Computed values

| Crystal | Space group | System | Functional | Remark | Result |
|---|---|---|---|---|---|
| Si–O bond cleavage in Si(OH)₂F-OSi(OH)₃ (a cluster model of SiO₂) by aqueous F⁻ in the presence of NH₄⁺ | - | 3 additional explicit water molecules, 1 M preassociated etchant, associative pathway | ωB97M-V/C-PCM//B3LYP-D4 | this method missed its lab check | Gibbs energy of the reactant complex relative to the separated reactants (25 °C) -7.3 kJ/mol; Gibbs energy of the first transition state relative to the separated reactants (Si-F forms, 25 °C) 16.0 kJ/mol; Gibbs energy of the intermediate relative to the separated reactants (adduct, 25 °C) -6.5 kJ/mol; Gibbs energy of the second transition state relative to the separated reactants (Si-O breaks, 25 °C) 45.8 kJ/mol; Gibbs energy of the product complex relative to the separated reactants (25 °C) 10.9 kJ/mol |
| trigonal tantalum heminitride (Ta₂N) | No. 162 | vacancy-mediated migration of titanium, substituting for Ta, as a complex with a vacant Ta site | RPBE on r2SCAN geometries | not checked against measurements; activation energies built on it missed their lab check | migration barrier (within the (001) plane) 3.38 eV; upper bound on the migration barrier (in all three dimensions) 3.99 eV; top of the highest hop in which the guest moves (above the lowest guest-vacancy pair) 3.33 eV |
| MoI* → Mo* + I* on Mo(321) | - | - | r2SCAN+rVV10//rev-vdW-DF2 | this method puts whole depositions too far uphill | reaction energy (each species adsorbed separately) 0.10 eV |
| chlorine-passivated Ge(100)-2×1 surface with one chlorine atom on each dimer atom | - | etch step (*Ge)2(*GeCl)GeCl + H2O(g) → (*Ge)2GeCl(OH) + *GeHCl (H2O breaking the Ge-Ge dimer bond), computational cell spanning 1.28 nm² in the surface plane | r2SCAN+rVV10 | this method missed its lab check on barriers | activation barrier (from the adsorbed state) 1.27 eV; transition-state energy (relative to the separated reactants) 0.86 eV; reverse barrier 0.31 eV; overall barrier (largest rise from any state to a later one) 1.27 eV |
| α-cristobalite SiO2(101) with 4.9 single silanols per nm² | - | reaction O-MoCl4* + iPrOH → O-MoCl3(OiPr)* + HCl (co-reactant's ligand exchange; following O-H* + MoCl5 → O-MoCl4* + HCl; the grafted Mo is bonded to one O of the surface), 1.63 nm² cell | r2SCAN+rVV10 | not checked against measurements | adsorption energy before reaction (negative if bound) -1.26 eV; reaction energy (from the separated reactants to the separated products) 0.03 eV; reaction energy (from the separated reactants to the separated products, at the best site found) -0.63 eV; reaction energy (from the separated reactants to the adsorbed products, before desorption) -0.45 eV; desorption energy of the gaseous product 0.48 eV |
| a free-standing (100) film of 6 cation layers cut from polar orthorhombic (Pca21) ZrO2 | - | polar axis c, with 1 H2O taken up on each face per 26 Å² cell | r2SCAN+rVV10 | not checked against measurements | change from the bulk in the spacing between cation layers 1 and 2 (counted from the surface, mean of both faces) 0.1 %; change from the bulk in the spacing between cation layers 2 and 3 (counted from the surface, mean of both faces) 0.4 %; change from the bulk in the spacing between cation layers 3 and 4 (counted from the surface, mean of both faces) 0.3 % |
| dissociation of adsorbed Ru(acac)3 into adsorbed Ru(acac)2 and adsorbed acac on Ru(101̄1) | - | acac: acetylacetonate | rev-vdW-DF2 | - | Ru-O distance in the transition state (breaking bond) 2.78 Å; magnitude of the transition state's imaginary frequency (rigid slab) 72 cm-1; net Bader charge on the adsorbate in the transition state -1.85 e; zero-point correction to the forward barrier 0.00 eV |
| Y2ReC2 | Pnma | r2SCAN structure, axes b < a < c | PBEsol + Boltzmann transport with a constant relaxation time | the same calculation in r2SCAN missed its lab check on Hall coefficients for a constant mean free path; the mean Hall coefficient's sign depends on the scattering that is assumed | ordinary weak-field Hall coefficient at 295 K (negative if electron-like) (field along a) -12.0 ×10⁻¹⁰ m³/C; ordinary weak-field Hall coefficient at 295 K (negative if electron-like) (field along b) 12.8 ×10⁻¹⁰ m³/C; ordinary weak-field Hall coefficient at 295 K (negative if electron-like) (field along c) -10.4 ×10⁻¹⁰ m³/C; ordinary weak-field Hall coefficient at 295 K (negative if electron-like) (averaged over directions) -3.19 ×10⁻¹⁰ m³/C |
| the reaction CoCl* + H* → Co* + HCl* on Si-terminated CoSi2(111) | - | - | harmonic transition-state theory on r2SCAN+rVV10//rev-vdW-DF2 | the same calculation in rev-vdW-DF2 missed its lab check on barriers | log10 of the forward rate constant in s⁻¹ (200 °C, per site at unit coverages) 0.3; log10 of the forward rate constant in s⁻¹ (300 °C, per site at unit coverages) 2.6; log10 of the forward rate constant in s⁻¹ (400 °C, per site at unit coverages) 4.3; log10 of the backward rate constant in s⁻¹ (300 °C, per site at unit coverages) 10.5 |
| a-InGaZnO₄ (cooling rate 3 K/ps) | - | O atom (bonded to 3 In and 1 Ga; 3.34 Å from the defect) at interstitial H (charge +1; as a hydroxyl; nearest metals Zn at 2.4 Å, Zn at 2.5 Å, In at 2.6 Å, In at 2.8 Å and Ga at 3.3 Å) | DFT (r2SCAN) | not checked against measurements; a learned potential made the glass; without the cell's charged background, about 0.2 eV higher per unit of positive charge; with the core hole its sign may differ | initial-state O 1s binding-energy shift (relative to its element's mean in the defect-free film) 0.56 eV; initial-state O 1s binding-energy shift (relative to the same atom without the defect) 0.13 eV |
| OH-terminated amorphous TiO₂ (4.1 OH nm⁻²) | - | tricarbonyl(trimethylenemethane)ruthenium adsorbed on a full inhibitor layer of bis(dimethylamino)dimethylsilane (bound by SiMe2(NMe2)2 + H* → SiC4H12N* + C2H7N; 2.0 per nm²), 1.46 nm² slab cell, gas phase at 10 Pa | transition-state theory on rev-vdW-DF2//r2SCAN+rVV10 | not checked against measurements; one patch of a glass that a learned potential made; with estimated vibrations | log10 of the equilibrium fractional coverage by the intact molecule, ignoring reactions (250 °C) -9.7 |
| metathesis reaction Nb(CH₃)₃Cl₂ + AlH₃ → NbH(CH₃)₂Cl₂ + AlH₂(CH₃) in the gas phase | - | - | PW6B95-D3(BJ)//ωB97X-D3(BJ) | not checked against measurements | reaction enthalpy at 298 K -12.2 kJ/mol |
| a-In–Ga–Zn–O with cation ratio In:Ga:Zn = 10:1:1 | - | In atom (bonded to 5 O at 2.08 to 2.21 Å), defect-free, melt-quenched sample 1 | LAK on r2SCAN geometries | such values missed their lab check, which had only other elements; a learned potential made the glass | quadrupole coupling C_Q of ¹¹⁵In -198 MHz |
| hydroxylated (0001) surface of wurtzite ZnO with 5.6 bridging OH groups per nm² | - | reaction O-H* + SiMe3(NMe2) → O-SiMe3* + HNMe2 (SiMe3(NMe2) = (dimethylamino)trimethylsilane), 1.08 nm² slab cell, gas phase at 10 Pa | transition-state theory on rev-vdW-DF2//r2SCAN+rVV10 | this method missed its lab check on sticking probabilities; a lower path may exist; includes a rearrangement of the surface; the polar slab has an unscreened field; with estimated vibrations | log10 of the net rate per site in s⁻¹, ignoring competing reactions (150 °C) -5.3; log10 of the net rate per site in s⁻¹, ignoring competing reactions (250 °C) -5.0; log10 of the net rate per site in s⁻¹, ignoring competing reactions (350 °C) -4.7; log10 of the net rate per site in s⁻¹, ignoring competing reactions (450 °C) -4.5 |
| the gas-phase dissociation MgI(OH)⁻ → MgI⁻ + OH | - | - | ωB97M-V//ωB97X-D3(BJ) | not checked against measurements | dissociation energy at 0 K 3.54 eV |
| amorphous Ga-Zn mixed oxide with a molar Ga-to-Zn ratio of 2:1 | - | O atom (bonded to 3 Ga at 1.83 to 2.04 Å), defect-free, melt-quenched sample 1 | LAK on r2SCAN geometries | such values missed their lab check; a learned potential made the glass | quadrupole coupling C_Q of ¹⁷O 5.19 MHz |
| CHCCHC* dissociation into CCHC* and CH* on Ir(111) | - | - | r2SCAN+rVV10//rev-vdW-DF2 | the same calculation in rev-vdW-DF2 missed its lab check; a much lower path may exist | activation barrier from the adsorbed reactant 1.34 eV |
| Hf₀.₅Zr₀.₅O₂:La,Si (P21/c monoclinic), La on 6.25% and Si on 3.12% of cation sites, compensating vacancies on 1.56% of O sites | - | zero external stress, random alloy modelled by one Zr₁₅Hf₁₄La₂SiO₆₃ SQS | DFT (LDA) | not checked against measurements | mean optical permittivity 5.04 |
| a-In–Ga–Zn–O with cation ratio In:Ga:Zn = 2:3:1 | - | O atom (bonded to 1 In and 3 Ga; 2.63 Å from the defect) at interstitial H (charge -1; as a hydroxyl; nearest metals Ga at 2.5 Å, In at 2.5 Å, Ga at 2.6 Å, Ga at 3.0 Å and Ga at 3.0 Å) | HSE06 on r2SCAN geometries | such values missed their lab check; a learned potential made the glass; it may ionize in a larger cell; metals trap two of the electrons, and in HSE06 such forms are almost never as stable as charge +1 | quadrupole coupling C_Q of ¹⁷O 3.60 MHz |
| bare alpha-Al₂O₃ (0001) | - | F atom (bonded to Al of the surface; one of 2 alike) of reacted SiF2 (split into Si (on O) and 2 × F (on Al)), adsorbed at a surface density of 0.73 × 10¹⁴ per cm² | r2SCAN ΔSCF on r2SCAN+rVV10 geometries | not checked against measurements; other products may be lower | core-level F 1s binding-energy shift (relative to F bonded to Si in gaseous SiF2) -4.31 eV; initial-state part of the F 1s shift (relative to F bonded to Si in gaseous SiF2) -3.34 eV; final-state (screening) part of the F 1s shift (relative to F bonded to Si in gaseous SiF2) -0.97 eV |
| decomposition of adsorbed COH to adsorbed OH and adsorbed atomic carbon on the Cu(111) surface | - | - | RPBE//rev-vdW-DF2 | not checked against measurements | reaction energy (each species adsorbed separately) 1.29 eV |
| gaseous SOF | - | name: fluorooxosulfur | PBE0-D3(BJ)//ωB97X-D3(BJ) | this method's mean absolute error is over its lab check's limit | adiabatic electron affinity 1.21 eV |
| amorphous Ga-Zn oxide (Ga:Zn = 1:1) | - | O atom (bonded to 1 Ga and 3 Zn; 3.84 Å from the defect) at an O vacancy (charge 0; the missing O was bonded to 1 Ga and 3 Zn; nearest metals Ga at 1.6 Å, Zn at 1.8 Å, Zn at 2.5 Å, Zn at 2.7 Å and Ga at 3.6 Å) | LAK on r2SCAN geometries | such values missed their lab check; a learned potential made the glass | quadrupole coupling C_Q of ¹⁷O 3.96 MHz |
| gas-phase reaction SnF4 → SnF3 + F | - | - | PBE0-D3(BJ) | - | bond dissociation enthalpy at 298 K 429.2 kJ/mol; reaction entropy at 298 K and 1 bar 150 J/(mol K) |
| gaseous CHFCl2 | - | name: dichlorofluoromethane | r2SCAN-D4//ωB97X-D3(BJ) | this method's mean absolute error is over its lab check's limit | vertical ionization energy 11.39 eV |
| a-In–Ga–Zn–O with cation ratio In:Ga:Zn = 3:1:1 | - | In atom (bonded to 6 O; 3.33 Å from the defect) at an O vacancy holding one H (charge -1; as H on metal; the missing O was bonded to 3 In; nearest metals In at 1.8 Å, In at 1.9 Å, In at 2.1 Å, Ga at 3.5 Å and In at 3.7 Å) | HSE06 on r2SCAN geometries | such values missed their lab check, which had only other elements; a learned potential made the glass; it may ionize in a larger cell; metals trap two of the electrons, and in HSE06 such forms are almost never as stable as charge +1 | quadrupole coupling C_Q of ¹¹⁵In -338 MHz |
| initially bare Si0.5Ge0.5(100), with buckled dimers (p(2×2)), after adsorbing 6.5 HCl per nm² | - | removal of one surface atom as SiCl4(g), simulation cell with a 1.23 nm² cross-section parallel to the surface | RPBE//r2SCAN+rVV10 | not checked against measurements; a rebuilt layer, which a real surface needn't reach; an upper bound; one random arrangement of the alloy | removal energy (at the easiest site found, with any ligands taken from the surface) 1.18 eV |
| gas-phase reaction CH3CH2OH + cyclo[CH2SiH2CH2SiH2] → CH3CH2OSiH2CH2SiH2CH3 | - | second reactant: a molecular model of a carbosilane ring of two Si; surface modeled: a low-k organosilicate | transition-state theory with Eckart tunneling on ωB97M-V//ωB97X-D3(BJ) | not checked against measurements | log10 of the reaction probability per collision (100 °C, high-pressure limit) -20.3; log10 of the reaction probability per collision (200 °C, high-pressure limit) -17.1; log10 of the reaction probability per collision (300 °C, high-pressure limit) -15.1; log10 of the reaction probability per collision (400 °C, high-pressure limit) -13.6 |
| gas-phase reaction Zr(NMe2)3(OSiH3) → Zr(NMe2)2(OSiH3) + NMe2 | - | - | a collision-limit estimate on CCSD(T)//PBE0-D3(BJ) | not checked against measurements | log10 of an upper bound on the high-pressure rate constant in s⁻¹ (200 °C) -21.1; log10 of an upper bound on the high-pressure rate constant in s⁻¹ (300 °C) -13.9; log10 of an upper bound on the high-pressure rate constant in s⁻¹ (400 °C) -8.9 |
| π-Mg₃FeAl₉Si₅ | - | at the r2SCAN equilibrium geometry | hybrid DFT (HSE06) | - | product ρλ of resistivity and mean free path (constant mean free path, along a) 30.8 ×10⁻¹⁶ Ω m²; product ρλ of resistivity and mean free path (constant mean free path, along c) 32.8 ×10⁻¹⁶ Ω m²; product ρλ of resistivity and mean free path (constant mean free path, from the conductivity's mean over directions) 31.5 ×10⁻¹⁶ Ω m² |
| monoclinic ordered Hf₀.₅Zr₀.₅O₂ | No. 7 | titanium-for-hafnium substitution, polar orthorhombic phase, Hf and Zr in alternate (001) planes, charge -1, spin 1/2, about C1 symmetry, nucleus: Ti with 7 O at 2.03 to 2.42 Å, part of the defect and with the most spin | PBEsol on HSE06 geometries | not checked against measurements | quadrupole coupling eQVzz/h of ⁴⁷Ti 51.7 MHz |
| amorphous Ga2O3 | - | O atom (bonded to 3 Ga; 3.73 Å from the defect) at an O vacancy (charge +2; the missing O was bonded to 3 Ga; nearest metals Ga at 1.9 Å, Ga at 2.1 Å, Ga at 2.3 Å, Ga at 3.0 Å and Ga at 3.1 Å) | DFT (r2SCAN) | not checked against measurements; a learned potential made the glass; includes a lasting rearrangement of the glass; without the cell's charged background, about 0.2 eV higher per unit of positive charge; with the core hole its sign may differ | initial-state O 1s binding-energy shift (relative to its element's mean in the defect-free film) -0.10 eV; initial-state O 1s binding-energy shift (relative to the same atom without the defect) -0.17 eV |